Compound, Case, Functional, Remark, "Core-level Hf 4f7/2 binding energy (from the vacuum level of the adsorbate-free surface, calibrated to one measured line) [eV]"
"OH-terminated m-HfO2(-111) (terminal OH: 2.3 nm⁻², bridging OH: 2.3 nm⁻²)", "surface Hf atom (bonded to 6 O, and to O of the adsorbate; 1.6 Å below the adsorbate-free surface's top heavy atom) beside the adsorbed product of the step O-H* + O-Zr(OH)3* → (O)2Zr(OH)2* + H2O (earlier: ZrCl4 binds at O-H and loses Cl as HCl, then H2O replaces the grafted group's Cl with OH, releasing HCl (three times)), 0.76 nm⁻² coverage", PBEsol ΔSCF on r2SCAN+rVV10 geometries, "its lab check passed, but had no case like this; its calibration, in a metal, may not carry over; the product may have lower forms; less sure for a transition metal in a compound", 21.22